Relaxed structures from a DFT study of a Ga vacancy near the interface of SiO2 on the polar faces of GaN

They can include metastable forms and reference structures, such as a clean host or a free molecule. Learned potentials proposed many of the starting structures, and made any amorphous part.

A periodic cell (Ga157H12N150O146Si66, charge -2, net moment 1 μB), relaxed in HSE06:
531
Lattice="11.0371 11.4701 0 -11.9201 11.4701 0 0.483 -0.349 25.1699" pbc="T T T"
N 2.3 8.87 0.43
N -3.016 7.228 0.513
N -9.174 8.87 0.452
N -3.46 18.702 0.503
N -6.881 11.136 0.62
N 4.594 11.14 0.589
N -2.094 4.204 0.704
N 3.224 5.753 0.708
N 0.124 6.501 0.726
N -6.064 8.034 0.702
N 5.411 8.037 0.675
N -2.537 15.675 0.701
N -5.67 16.368 0.732
N 5.807 16.372 0.748
N 2.782 17.224 0.727
N -0.321 17.969 0.727
N -0.766 9.587 0.832
N 7.721 10.38 0.827
N -1.204 21.061 0.814
N -1.163 1.214 0.901
N 1.014 3.491 0.855
N -3.756 10.371 0.853
N -10.026 11.954 0.858
N 1.45 11.952 0.851
N -1.607 12.681 0.917
N -4.72 13.416 0.909
N 6.759 13.42 0.887
N 0.568 14.962 0.864
N -7.805 14.213 0.971
N 3.67 14.213 0.968
Ga -7.404 9.371 1.235
Ga 4.075 9.374 1.22
Ga -3.462 5.452 1.27
Ga 1.89 7.084 1.275
Ga -1.217 7.758 1.264
Ga -4.275 8.566 1.337
Ga 7.191 8.58 1.329
Ga -10.452 10.114 1.333
Ga 1.035 10.108 1.329
Ga -3.909 16.928 1.26
Ga 1.438 18.553 1.279
Ga -1.663 19.237 1.251
Ga -2.502 2.45 1.446
Ga 2.769 4.02 1.445
Ga -0.352 4.76 1.373
Ga 5.001 6.225 1.366
Ga -5.158 11.606 1.402
Ga 6.317 11.607 1.387
Ga -8.198 12.379 1.369
Ga 3.284 12.371 1.361
Ga -2.942 13.928 1.45
Ga 2.324 15.485 1.449
Ga -0.801 16.233 1.379
Ga 4.558 17.691 1.381
Ga 0.561 1.727 1.508
Ga -2.021 10.91 1.503
Ga 9.453 10.911 1.49
Ga 0.125 13.194 1.509
Ga -6.038 14.683 1.534
Ga 5.442 14.672 1.529
N 1.906 7.069 3.248
N -1.224 7.798 3.247
N -7.384 9.34 3.229
N 4.085 9.349 3.187
N -3.862 16.984 3.24
N -1.663 19.275 3.228
N -0.33 4.746 3.323
N -3.418 5.518 3.255
N -6.491 6.28 3.317
N 4.991 6.262 3.283
N -4.285 8.558 3.285
N 7.185 8.562 3.259
N -10.449 10.093 3.288
N 1.022 10.092 3.282
N 6.302 11.615 3.318
N -8.235 12.384 3.34
N 3.235 12.385 3.329
N -0.777 16.222 3.333
N 1.456 18.542 3.255
N 0.586 1.702 3.419
N -2.527 2.457 3.388
N 2.771 4 3.37
N -2.06 10.869 3.421
N 9.431 10.867 3.392
N -5.163 11.612 3.357
N 0.141 13.173 3.426
N -2.966 13.933 3.397
N -6.046 14.682 3.442
N 5.43 14.684 3.435
N 2.324 15.474 3.378
Ga 0.132 6.545 3.908
Ga -2.966 7.28 3.941
Ga -6.061 8.071 3.929
Ga -9.129 8.839 3.94
Ga 2.369 8.839 3.942
Ga -0.329 18.028 3.911
Ga -3.431 18.774 3.888
Ga -1.193 1.179 4.035
Ga 1.006 3.497 4.002
Ga -2.102 4.256 3.966
Ga -5.16 5.015 3.981
Ga 3.235 5.798 3.962
Ga 5.409 8.068 3.959
Ga -0.731 9.563 3.952
Ga -3.838 10.337 3.981
Ga 7.633 10.335 4.019
Ga -6.931 11.103 3.97
Ga 4.553 11.091 3.957
Ga -10.007 11.876 3.967
Ga 1.475 11.868 3.968
Ga -1.631 12.664 4.031
Ga -4.727 13.397 4.022
Ga 6.749 13.372 4.021
Ga -7.832 14.179 4.01
Ga 3.649 14.168 3.999
Ga 0.555 14.97 4.006
Ga -2.554 15.741 3.975
Ga -5.607 16.499 3.983
Ga 2.774 17.269 3.953
Ga -1.186 21.041 3.95
N 5.279 8.011 5.811
N -3.223 18.589 5.807
N 1.007 3.486 5.928
N -2.104 4.271 5.911
N -5.174 5.035 5.924
N 3.218 5.753 5.896
N 0.131 6.544 5.875
N -2.97 7.299 5.899
N -6.047 8.075 5.898
N -9.118 8.847 5.901
N 2.33 8.862 5.89
N -0.741 9.581 5.901
N -3.84 10.343 5.933
N 7.687 10.477 5.863
N -6.924 11.109 5.932
N 4.548 11.113 5.909
N -10.008 11.881 5.915
N 1.454 11.879 5.918
N 6.723 13.428 5.946
N 3.639 14.188 5.943
N 0.552 14.961 5.938
N -2.55 15.728 5.926
N -5.617 16.482 5.927
N 2.788 17.268 5.897
N -0.305 18.026 5.882
N -1.156 21.062 5.903
N -1.158 1.212 5.969
N -1.631 12.651 5.974
N -4.738 13.404 5.957
N -7.831 14.181 5.957
Ga -0.324 4.753 6.522
Ga 1.931 7.063 6.489
Ga -1.199 7.808 6.531
Ga 4.174 9.302 6.543
Ga 9.37 10.845 6.521
Ga 6.352 11.566 6.545
Ga 3.231 12.372 6.534
Ga 8.496 13.932 6.52
Ga 5.425 14.708 6.546
Ga 2.322 15.489 6.533
Ga -0.779 16.243 6.53
Ga 1.463 18.532 6.523
Ga 0.603 1.702 6.562
Ga 2.756 4.016 6.558
Ga -3.421 5.528 6.586
Ga -6.489 6.297 6.57
Ga 5 6.338 6.555
Ga -4.284 8.566 6.572
Ga -7.36 9.332 6.577
Ga -10.452 10.117 6.56
Ga 1.02 10.097 6.558
Ga -2.061 10.84 6.555
Ga -5.157 11.62 6.576
Ga -8.259 12.389 6.556
Ga 0.156 13.161 6.562
Ga -2.973 13.935 6.554
Ga -6.057 14.712 6.567
Ga -3.9 16.979 6.625
Ga -1.622 19.324 6.573
N 1.937 7.058 8.422
N 0.624 1.694 8.522
N 2.732 4.025 8.5
N -0.33 4.734 8.467
N -6.485 6.298 8.534
N 4.999 6.279 8.534
N -1.212 7.811 8.484
N -4.276 8.574 8.537
N 4.128 9.333 8.536
N -10.436 10.127 8.533
N 1.017 10.104 8.532
N -2.04 10.828 8.506
N 9.439 10.861 8.477
N -5.144 11.625 8.531
N 6.33 11.637 8.513
N -8.26 12.397 8.507
N 3.219 12.391 8.487
N 0.172 13.153 8.528
N -2.977 13.924 8.485
N 8.484 13.955 8.452
N -6.052 14.714 8.519
N 5.412 14.728 8.494
N 2.306 15.512 8.466
N -0.775 16.226 8.473
N 1.473 18.534 8.461
N -1.638 19.3 8.525
N -3.444 5.532 8.551
N -7.345 9.332 8.553
N -3.87 16.983 8.573
N 7.212 8.574 8.721
Ga -1.207 1.205 8.991
Ga 0.173 6.537 8.987
Ga -1.642 12.646 9.047
Ga 3.625 14.214 9.036
Ga -2.1 4.241 9.113
Ga 2.352 8.811 9.113
Ga 7.669 10.326 9.12
Ga 4.571 11.137 9.094
Ga -6.923 11.154 9.12
Ga 6.729 13.428 9.106
Ga -7.852 14.225 9.063
Ga 0.563 14.976 9.109
Ga -2.533 15.698 9.144
Ga -0.29 18.011 9.058
Ga 1.893 20.291 9.144
Ga -1.169 21.096 9.137
Ga 0.99 3.485 9.175
Ga 3.237 5.795 9.165
Ga -2.959 7.3 9.193
Ga -6.01 8.044 9.208
Ga 5.501 8.054 9.154
Ga -0.72 9.554 9.199
Ga -3.8 10.354 9.177
Ga -9.997 11.897 9.216
Ga 1.498 11.862 9.175
Ga -4.739 13.432 9.152
Ga 5.828 16.475 9.231
Ga 2.781 17.268 9.172
Ga -3.446 18.793 9.172
Ga -5.645 16.487 9.253
N -1.23 1.246 10.872
N 0.231 6.532 10.856
N 3.562 14.248 10.92
N -7.902 14.256 10.949
N -1.627 12.645 10.955
N -0.282 18.022 10.97
N -2.117 4.237 11.054
N 3.245 5.782 11.095
N -9.107 8.825 11.094
N 2.372 8.82 11.065
N -3.736 10.377 11.118
N 7.759 10.421 11.119
N -6.94 11.17 11.093
N 4.547 11.165 11.086
N -4.763 13.426 11.106
N 6.69 13.456 11.065
N 0.521 14.956 11.084
N -2.534 15.652 11.067
N 2.774 17.273 11.094
N 0.915 3.459 11.2
N -2.966 7.288 11.175
N -5.996 8.068 11.233
N -0.675 9.483 11.209
N -3.388 18.751 11.227
N -1.109 21.075 11.167
N 5.468 8.06 11.257
N -9.971 11.912 11.286
N 1.519 11.883 11.263
N -5.661 16.448 11.28
N 5.773 16.454 11.251
Ga 4.133 9.351 11.441
Ga -1.605 19.261 11.448
Ga -7.346 9.364 11.461
Ga 0.109 13.141 11.454
Ga -0.367 4.862 11.588
Ga -1.119 7.611 11.645
Ga 9.524 10.978 11.64
Ga 8.483 13.918 11.643
Ga 0.449 1.611 11.674
Ga -1.937 10.874 11.726
Ga -5.117 11.631 11.716
Ga 6.367 11.651 11.678
Ga -8.151 12.546 11.726
Ga 3.336 12.532 11.709
Ga -2.963 13.875 11.724
Ga -6.167 14.612 11.722
Ga 5.287 14.609 11.697
Ga -0.793 16.268 11.654
Ga 2.735 4.026 11.78
Ga -3.455 5.468 11.761
Ga 1.91 7.021 11.757
Ga 7.257 8.658 11.838
Ga 2.298 15.494 11.751
Ga -3.839 16.923 11.792
Ga 1.44 18.497 11.814
Ga -4.206 8.634 11.889
Ga 1.091 10.036 11.899
Ga -10.376 10.077 11.905
Ga 4.931 6.295 11.962
Ga 4.461 17.756 11.959
O -0.849 6.057 13.05
O 10.514 11.817 13.158
O -7.018 13.511 13.199
O 4.402 13.53 13.187
H 2.731 3.933 13.31
H 1.688 6.941 13.272
O -1.195 11.422 13.332
H 2.262 15.396 13.277
H 1.269 18.436 13.326
O -5.368 11.21 13.429
O 6.194 11.385 13.433
O 8.52 13.498 13.41
O -0.865 16.793 13.379
O -2.966 13.367 13.465
O -3.537 16.676 13.54
O -3.283 5.282 13.551
O 7.365 8.993 13.644
O 1.485 9.732 13.639
O -4.079 8.926 13.691
O 0.955 21.175 13.653
O 4.79 6.336 13.8
O 4.289 17.818 13.79
Si -1.867 5.576 14.232
Si 9.382 12.415 14.222
Si -2.185 12.246 14.329
Si -2.147 16.775 14.331
Si -4.51 10.302 14.439
Si 7.054 10.405 14.364
O 8.485 11.155 14.723
Si -6.942 13.849 14.807
Si 4.449 13.888 14.791
O 3.157 8.046 14.947
Si -9.167 9.445 14.936
Si 2.367 9.457 14.938
O -5.789 15.001 14.913
O 5.553 15.096 14.88
O 2.683 19.519 14.946
O -1.301 4.265 14.964
O -8.047 10.627 14.964
O 3.519 10.609 14.968
O -3.209 11.143 14.955
Si 3.938 6.644 15.129
Si 3.419 18.09 15.123
O 2.817 5.466 15.347
O -1.894 6.812 15.278
O -8.384 14.374 15.314
O 2.986 14.362 15.292
O -2.029 15.531 15.34
O 2.286 16.917 15.311
O -2.175 18.134 15.256
O -0.888 1.68 15.441
O -1.33 12.981 15.502
O 0.997 3.473 15.697
O -5.532 10.112 15.699
O 6.092 10.272 15.682
O -6.537 12.594 15.729
O 4.91 12.668 15.733
O 0.449 14.9 15.774
Si -0.575 3.195 15.923
Si 2.511 3.993 15.928
Si 1.964 15.452 15.924
O -4.158 5.816 16.023
Si -6.842 11.02 15.976
Si 4.712 11.072 15.962
O -4.469 17.176 16.038
Si -1.087 14.475 16.081
Si -5.096 15.672 16.218
Si 6.304 15.753 16.155
O 1.479 9.528 16.278
O 1.028 20.975 16.297
Si -3.003 6.908 16.433
Si -3.298 18.275 16.4
O -6.757 6.692 16.542
O 4.812 6.745 16.537
O 8.255 8.385 16.608
O -3.342 8.479 16.68
O 7.455 14.746 16.662
O -1.03 9.825 16.863
O -4.071 14.612 16.867
O -1.45 21.32 16.88
O -6.298 15.863 17.294
O 5.181 15.851 17.324
O -1.142 3.318 17.455
O 2.656 4.05 17.514
Si -2.505 9.609 17.504
Si 0.452 9.555 17.492
Si 8.989 9.553 17.469
O -7.331 10.772 17.496
O 4.221 10.779 17.477
O 2.184 15.549 17.5
Si 0.019 21.032 17.52
O -1.581 14.513 17.647
O 8.041 10.852 17.658
Si 5.292 5.883 17.843
O -2.402 6.408 17.849
O -3.412 10.925 17.752
Si 4.8 17.338 17.861
O -2.757 17.834 17.865
Si -2.676 3.151 18.008
Si -3.127 14.535 18.185
O 0.506 8.14 18.304
O 0.058 19.621 18.334
O -10.572 10.774 18.518
O 0.867 10.768 18.503
O -4.903 6.369 18.693
O 6.632 6.358 18.671
O 8.111 13.212 18.739
Si 2.761 4.822 18.906
O 4.083 5.764 18.91
Si 7.535 11.717 18.947
Si 2.276 16.287 18.91
O 3.605 17.221 18.938
O -2.133 9.131 19.013
O 9.329 9.121 18.999
Si -7.109 11.236 19.027
Si 4.407 11.26 19.008
O -3.449 13.203 19.024
O -3.144 4.293 19.072
Si -3.366 5.904 19.051
Si -3.975 11.687 19.081
O 5.95 11.706 19.139
Si -3.756 17.374 19.058
O 1.469 5.765 19.153
O -5.561 11.623 19.187
O -3.53 15.771 19.164
O 0.99 17.232 19.172
O -7.956 12.595 19.285
O 3.523 12.597 19.265
Si 0.986 7.249 19.573
Si 0.529 18.721 19.598
O 2.395 15.073 19.946
O 2.871 3.618 19.959
O -7.529 10.003 20.01
O 3.981 10.024 19.994
Si 0.709 11.28 20.038
Si -10.755 11.287 20.051
O 2.266 7.983 20.228
O 1.637 1.344 20.31
Si 9.403 10.059 20.325
O 8.121 11.033 20.3
O 1.187 12.805 20.291
Si -8.814 13.534 20.296
Si 2.655 13.524 20.28
O 1.813 19.436 20.262
O -2.877 6.551 20.441
Si -2.069 10.031 20.362
O -3.393 10.943 20.404
O -0.836 11.071 20.444
O 10.653 11.075 20.42
O -3.321 18.066 20.443
O -0.246 7.047 20.63
O -0.698 18.551 20.658
Si 2.836 9.328 20.925
Si -8.661 9.315 20.951
O -9.879 10.373 21.047
O 1.611 10.376 21.017
Si -1.704 7.292 21.283
Si -2.161 18.806 21.291
O -1.957 8.879 21.468
O -2.434 20.396 21.455
O 3.506 13.643 21.644
O -7.967 13.643 21.662
O 4.896 11.514 22.345
O 3.222 8.91 22.448
O -6.573 11.51 22.357
O -8.252 8.906 22.47
O -1.84 6.726 22.817
Si -7.089 12.951 22.809
Si 4.382 12.954 22.797
O -2.277 18.222 22.818
O -5.748 8.972 23.427
O 5.725 8.97 23.395
O 4.928 4.495 23.494
O 1.115 7.664 23.523
O 5.592 13.732 23.546
O 4.49 15.975 23.507
O -0.856 16.082 23.545
O 0.68 19.131 23.54
O -1.673 2.253 23.606
O -3.114 4.414 23.642
O -0.415 4.615 23.55
O 2.338 5.064 23.551
O -5.879 13.726 23.56
O -2.12 13.717 23.617
O -3.552 15.882 23.629
O 1.898 16.533 23.568
O 1.13 1.188 23.739
O -4.501 6.583 23.667
O 6.978 6.581 23.652
O 0.68 12.663 23.745
O 4.281 6.926 23.798
O -3.142 8.65 23.825
Si 2.291 8.709 23.785
O 8.324 8.656 23.811
Ga -5.873 10.711 23.802
O -1.568 10.668 23.838
Ga 5.606 10.708 23.784
O 9.911 10.673 23.817
O -4.128 11.23 23.823
O 7.35 11.233 23.784
O 3.839 18.4 23.824
Si 1.854 20.176 23.804
Ga 0.777 5.91 23.942
Si -2.947 7.064 23.945
O -9.801 10.215 23.88
O 1.673 10.22 23.863
O 3.25 12.539 23.946
Ga 0.33 17.376 23.944
Si -3.394 18.544 23.942
O -8.218 12.526 23.959
Si -2.123 15.253 24.049
Ga -5.314 15.488 23.964
Ga 6.164 15.483 23.971
Ga -0.617 0.908 24.107
Si -1.679 3.784 24.053
Si 3.785 5.4 24.088
Si -5.737 7.574 24.107
Si 5.739 7.576 24.085
Ga -1.062 12.376 24.117
Si 3.344 16.872 24.104
Si 8.448 10.187 24.238
Si -3.029 10.179 24.258
Si -9.597 11.762 24.275
Si 1.878 11.764 24.268
H 1.506 3.088 25.004
H -0.338 9.358 24.988
H 7.218 13.038 25.034
H 1.059 14.559 25.013
H -0.769 20.833 24.97
H -4.264 13.032 25.055
H -7.245 13.88 25.127
H 4.223 13.881 25.124
